Computed values

compound  space group  system  functional  remark  result
AlCo$_{2}$Ge  Fm$\bar{3}$m, #225  -  DFT-r2SCAN  -  density of states within about 0.2 eV of the Fermi level 0.269 states/eV per atom; mean Fermi velocity 7.181 10⁵ m/s; spin polarisation near the Fermi level 44.57 %; shear modulus (Hill average) 97.01 GPa; Young's modulus (Hill average) 250.2 GPa; elastic constant C11 297.2 GPa
SnTa$_{4}$C$_{2}$S  P$\bar{6}$m2, #187  -  mBEEF  -  density of states within about 0.2 eV of the Fermi level 0.351 states/eV per atom
GaAg$_{2}$CoSc$_{4}$  R$\bar{3}$m, #166  in the unit cell of Sc$_{4}$CoCu$_{2}$Ga  DFT-r2SCAN  -  density of states within about 0.2 eV of the Fermi level 0.594 states/eV per atom
BiAgCa  P4/nmm, #129  -  LAK  -  density of states within about 0.2 eV of the Fermi level 0.059 states/eV per atom
Nb$_{3}$B$_{4}$  Immm, #71  +2.4% biaxial strain in (010), no Poisson relaxation  MS2  -  density of states within about 0.2 eV of the Fermi level 0.302 states/eV per atom
HgRb$_{2}$F$_{6}$  Fm$\bar{3}$m, #225  uniaxially strained by -0.8% along [001]  MS1  doubtful: the average over energy may be far from the value at the Fermi level itself, and can even change the other way  density of states within about 0.2 eV of the Fermi level 0.954 states/eV per atom
Cr$_{2}$Ta$_{5}$  R$\bar{3}$m, #166  -  DFT-PBEsol  -  density of states within about 0.2 eV of the Fermi level 1.078 states/eV per atom
SnCuU  P6$_{3}$/mmc, #194  +1% isotropic strain within the (0001) plane  DFT-HSE06  -  density of states within about 0.2 eV of the Fermi level 0.496 states/eV per atom; spin polarisation near the Fermi level 9.41 %; largest spin moment on one atom 2.392 μB
Ag$_{2}$AuMg$_{3}$  P4/mmm, #123  -  DFT-r2SCAN  -  density of states within about 0.2 eV of the Fermi level 0.278 states/eV per atom
ZnFe$_{4}$Ti  F$\bar{4}$3m, #216  -  mBEEF  doubtful  density of states within about 0.2 eV of the Fermi level 0.544 states/eV per atom; spin polarisation near the Fermi level -17.80 %; largest spin moment on one atom 1.977 μB
In$_{2}$NiLu  Cmcm, #63  +1.2% isotropic strain within the (001) plane  DFT-PBEsol  -  density of states within about 0.2 eV of the Fermi level 0.412 states/eV per atom; energy relative to the unstrained cell 1.838 meV/atom; mean in-plane stress, positive in tension 1.330 GPa
In3Te2  R-3m  at 3 GPa  WC  -  density of states within about 0.2 eV of the Fermi level 0.328 states/eV per atom